compound & space group & functional & result \\
\hline
ScHfCu$_{10}$ & Pmmm, No. 47 & r²SCAN & Bader partial charge averaged over Sc sites 1.65 e; Bader partial charge averaged over Hf sites 1.71 e; Bader partial charge averaged over Cu sites -0.34 e \\
Ba$_{2}$Cu$_{2}$CoAmO$_{7}$ & Pmmm, No. 47 & r²SCAN+U & average volume per atom 14 Å^3/atom \\
PtGaO$_{2}$ & R$\bar{3}$m, No. 166 & r²SCAN & D(E$_{F}$) with spin-orbit interaction 0.11 per eV per atom \\
FePd$_{6}$Au$_{5}$ & Cmmm, No. 65 & r²SCAN & Fe 3d projected DOS at the Fermi level (states/eV per Fe atom) 0.62; Pd 4d projected DOS at the Fermi level (states/eV per Pd atom) 0.35; Au 5d projected DOS at the Fermi level (states/eV per Au atom) 0.13 \\